DFT results

LiNaS (space group F-43m) was studied in PBE+D3, where its B0 equals 35 GPa. WMoSi4 (space group Cmmm) was studied in MACE-MPA-0 (machine-learned potential), where its B0 equals 277 GPa. TiW2TaSi4 (space group Pmm2) was studied in SevenNet-l3i5 (machine-learned potential), where its B0 equals 160 GPa. Within DFT (PBEsol), ZrTi4N5 (space group R-3m) is found to have a B0 of 290 GPa. Within PET-OMat-S (machine-learned potential), LiMgPdHg (space group F-43m) is found to have a B0 of 70 GPa. AuYZn4 (space group P6/mmm) was studied in DFT (PBE), where its B0 equals 83 GPa. Within DFT (PBEsol), LaSc7 (space group P-6m2) is found to have a B0 of 50 GPa. Within PET-MAD-S 1.6 (machine-learned potential), TaNbP2 (space group Imm2) is found to have a B0 of 170 GPa. Al2Ga2P3As (space group Amm2) was studied in PET-OMat-S (machine-learned potential), where its B0 equals 75 GPa. Within Stillinger-Weber (force field), CdS2SeTeZn3 (space group Cm) is found to have a B0 of 76 GPa. AlGaNP (space group R3m) was studied in DFT (PBE), where its B0 equals 101 GPa. Ag5CuSn6 (space group R-3) was studied in PET-OMAD-S (machine-learned potential), where its B0 equals 70 GPa.